First-principles data

| Formula | Symmetry | Case | Functional | Remark | Energy of substitution [eV] |
|---|---|---|---|---|---|
| Al₂AsIn₂Sb₃ | R3m | Cd_In defect (site 1 of 2), substituted fraction x = 1/8 | r2SCAN meta-GGA | doubtful: it includes the strain energy of another functional's geometry | 0.53 |